[r2SCAN meta-GGA] cubic Y2O3 in Ia-3, Si on the Y site adjacent to an O-site vacancy (Si_Y–V_O), q = +2, point group C1: mean distance from Si to 4 O neighbours (for the defect's Si) = 1.685 Å, net spin moment = 1 μB